Computed values

According to PBEsol on r2SCAN geometries, Si substituting for Al at the (110) antiphase boundary in NiAl (nickel monoaluminide) in Pm-3m, no. 221 (with a shift of 1/2[1-11], after sliding sideways from the ideal structure) (remark: not checked against measurements) has an E_seg at the site nearest the fault plane, negative for binding of -0.185 eV. According to B3LYP-D4/C-PCM, the fourth intermediate in the aqueous oxidation of the Ge-Si bond of Ge(SiH3)(OH)2-SiH3 (a cluster model of SiGe) by H2O2 with HF (3 further explicit waters, etchant at 1 mol/L, its parts already together, multistep oxidation; at this point: with the bond broken and nothing in its place) has a d(Ge–Si) for the bond to the leaving group of 4.974 Å. At the transition-state theory on optB88-vdW//r2SCAN+rVV10 level, the reaction MoCl5 → MoCl4* + Cl* at a full inhibitor layer of acetylacetone (enol) (bound by Hacac → C5H7O2* + ½ H2; 2.7 per nm²), less one molecule per cell, on bare (111) face of copper (1.48 nm² cell, gas at 10 Pa) (remark: not checked against measurements; an unconfirmed saddle; with estimated vibrations) shows a kB T² d ln k/dT for the reaction from the adsorbed state at 400 °C of 0.38 eV, a log10 k_fwd (k_fwd in s⁻¹, adsorbed reactant) at 400 °C of 10.4, a log10(k_−1/s⁻¹) for the reverse step at 400 °C of 10.4 and a log₁₀ of the forward reaction rate per surface site (s⁻¹) at 400 °C, back reaction ignored of 4.1. According to r2SCAN+rVV10//rev-vdW-DF2, AlCl3 adsorbed on Rh(111) (remark: the same calculation in rev-vdW-DF2 missed its lab check on binding energies; some starts fell apart, so it may be short-lived; the slab's lower magnetic state isn't used) has a harmonic Gibbs free energy of adsorption at 10 Pa and 200 °C of -1.29 eV, a harmonic Gibbs free energy of adsorption at 10 Pa and 300 °C of -1.04 eV and a harmonic Gibbs free energy of adsorption at 10 Pa and 400 °C of -0.80 eV. At the HSE06 on r2SCAN geometries level, an O atom (bonded to 2 In and 1 Ga; 3.48 Å from the defect) at an O vacancy holding one H (charge -1; as H on metal; the missing O was bonded to 1 In and 2 Ga; nearest metals Ga at 1.6 Å, Ga at 2.2 Å, In at 2.5 Å, Ga at 2.7 Å and Ga at 3.5 Å) in amorphous InGaZnO_x (In/Ga/Zn molar ratio 2/3/1) (remark: such values missed their lab check; a learned potential made the glass; it may ionize in a larger cell; metals trap two of the electrons, and in HSE06 such forms are almost never as stable as charge +1) shows a C_Q(¹⁷O) of 5.94 MHz. According to transition-state theory on RPBE//r2SCAN+rVV10, the reaction GaCH3(g) + NH2* → NH(GaH(CH3))* (insertion in a surface bond) at a surface Al atom on AlN(0001) with H background coverage around the reaction site (H on three top atoms in four, a neighbouring Al bears H, 1.00 nm² cell) (remark: not checked against measurements; a higher saddle may lie on the way; the surface rearranged as it relaxed) has a decadic logarithm of the rate per available site in 1/s, from the gas phase over the barrier, at 1 Torr and 1100 °C of -0.6, a decadic logarithm of the rate per available site in 1/s, from the gas phase over the barrier, at 1 Torr and 1350 °C of 0.0 and a decadic logarithm of the rate per available site in 1/s, from the gas phase over the barrier, at 1 Torr and 1600 °C of 0.3. At the harmonic transition-state theory on r2SCAN+rVV10//rev-vdW-DF2 level, the dissociation of adsorbed Co(CH3C(O)CHC(CH2)O)(acac) into Co(acac)* and CH3C(O)CHC(CH2)O* on Co(0001) (acac: acetylacetonate) (remark: the same calculation in rev-vdW-DF2 missed its lab check on barriers; its magnetic state may differ from rev-vdW-DF2's; no saddle, and the path may rise further) shows a base-10 logarithm of the forward reaction rate constant in s⁻¹ at 200 °C of 10.9, a base-10 logarithm of the forward reaction rate constant in s⁻¹ at 300 °C of 11.3, a base-10 logarithm of the forward reaction rate constant in s⁻¹ at 400 °C of 11.6 and a log₁₀(k_−1/s⁻¹), reverse step, per site with θ = 1 for each reacting adsorbate, T = 300 °C of 12.2. According to r2SCAN+rVV10, Co on Ge's site in alpha-GeTe in R3m has a nearest-neighbour distance dNN of Co (neighbour: Te), charge 0 of 2.67 Å, a distance of the Co atom from the lattice site, charge 0 of 0.08 Å, a nearest-neighbour distance dNN of Co (neighbour: Te), charge -1 of 2.64 Å, a distance of the Co atom from the lattice site, charge -1 of 0.04 Å, a nearest-neighbour distance dNN of Co (neighbour: Ge), charge -3 of 2.25 Å and a distance of the Co atom from the lattice site, charge -3 of 3.09 Å. At the ωB97M-V without VV10//ωB97X-D3(BJ) level, gaseous MoCp2(OMe)2 (name: bis(cyclopentadienyl)dimethoxomolybdenum) shows an electric dipole moment of 3.54 D. According to r2SCAN ΔSCF on r2SCAN+rVV10 geometries, a C atom (in C2H5S; bonded to 2 H, C and S) of reacted EtSH (split into C2H5S (on Hf) and H (on O)) on clean (001) face of HfO2 in the monoclinic phase (coverage 0.95 per nm²) (remark: its lab check passed, but had no case like this; the surface is metastable, as it has a lower form; other products may be lower) has a BE(C 1s) relative to E_vac of the surface prior to adsorption (single-line experimental calibration) of 290.40 eV. According to HSE06 hybrid DFT, an O vacancy in a stack of monoclinic ZrO2(010) between TiN(001) electrodes with 5.5 more O per nm² (2.0 Å from the electrode's outer plane at interface 2, at a site bonded to 1 Ti + 2 Zr, 9.2×10¹³ per cm²) (remark: one site in one model; the defect moves or rebonds away from this site; includes a wider rearrangement of the stack; not checked against measurements) has an E_f at the electrode's EF (O2 molecule reference) of 2.65 eV, an energy change for transferring the O from this site into the electrode in place of an inner N, which shifts towards or into the interface (negative when favourable) of 1.73 eV, a ΔE_scav for O from this site into a N vacancy already present in the electrode (< 0 favourable) of -1.81 eV and a ΔE_seg of O from this site to the nearer interface (negative = favourable) of 1.04 eV. At the HSE06-D3(BJ)//r2SCAN+rVV10 with a ωB97M-V cluster correction level, the etch step (*O)3SiF + HF(g) + HF(g) → (*O)2SiF2 + *OH + HF(g) (HF breaking the Si-O back bond, with a second HF as the proton's relay) on a-SiO2 with a free-OH surface coverage of 1.4 groups/nm² (at the Si that starts bonded to F at 1.58, O at 1.63, O at 1.63 and O at 1.65 Å, whose 1.65 Å bond breaks, 1.45 nm² cell) (remark: r2SCAN+rVV10 missed its lab check on barriers; a lower adsorbed state, with the proton already passed, may exist; a lower path may exist; one patch of a glass that a learned potential made; one site of one small amorphous model; other bonds change too; the surface is metastable, as it has a lower form) shows an activation barrier relative to the adsorbed reactants of 1.23 eV and an effective activation energy Ea,eff (largest rise from any state to any subsequent state, desorption included) of 1.23 eV. At the LAK on r2SCAN geometries level, InAs:Ge (F-43m, N_Ge = 5.6×10²⁰ cm⁻³, 3.12% of In sites) (periodic array of neutral dopants, at the undoped r2SCAN+rVV10 lattice, no spin-orbit coupling) (remark: not checked against measurements; the sampled k-points may miss some valleys) shows an electron Fermi energy (EF − Ec) with the donors replaced by host atoms and their electrons compensated by jellium of 1.182 eV. According to RPBE//rev-vdW-DF2, cyclo[CCH2CHCHCHCHCH2CH]* on Al-terminated θ-CuAl2(001) (remark: the same calculation in rev-vdW-DF2 missed its lab check) has a formation energy ΔEf with respect to gaseous CH4 and H2 of 10.34 eV. At the r2SCAN + a Boltzmann size-effect model level, D019 Al3Y in P63/mmc ((11-20) top surface, current in that plane and perpendicular to [0001], single crystal with fully diffuse surfaces) (remark: not checked against measurements; its bulk resistivity comes from a calculation that missed its lab check) shows a thin-film resistivity at 295 K and 5 nm thickness of 50.9 μΩ·cm, a thin-film resistivity at 295 K and 10 nm thickness of 36.8 μΩ·cm and a thin-film resistivity at 295 K and 20 nm thickness of 29.4 μΩ·cm. At the r2SCAN meta-GGA level, Sc at a substitutional site in diamond cubic silicon in Fd-3m, no. 227 (in its lowest form at each charge) shows a relaxation volume in charge state 0 of 12.9 Å³, a slope of the defect formation energy versus biaxial strain in the (001) plane (tensile positive) for charge state 0 of -99 meV/%, a strain sensitivity of the defect formation energy under [110] uniaxial tensile stress, signed minimum over orientations (q = 0) of -51 meV/% and a dE_f/dε for uniaxial stress ∥ [110] (ε > 0 in tension, q = 0, max. over orientations) of -42 meV/%.